Simulation summary

wurtzite aluminum nitride, Cr_Al defect, charge -1, spin 2, about C3v symmetry, nucleus: Al with 4 N at 1.83 to 1.91 Å, 3.12 Å from the atom with the most spin, mean of 6 alike by PBEsol on HSE06 geometries (remark: the isotropic part lacks core polarization) -> isotropic ²⁷Al hyperfine coupling a 5.67 MHz, axial ²⁷Al hyperfine coupling b (A∥ = a + 2b) 0.54 MHz